Computed values

According to RPBE, the (11-21) face of Sn2 Ti1 in P6222 has a ΔE_ads of undissociated N2 at the RPBE level of -0.59 eV.
At the r2SCAN level, Be2 Ru1 Ti1 in Fm-3m shows a formation enthalpy of -0.32 eV/atom.
According to HSE06, As8 Ba4 Ge1 Si1 in I-4 has a calculated lowest direct bandgap of 1.21 eV.
According to r2SCAN, V3W13SnSb in I4mm has a volume of 16.4 Å3/atom.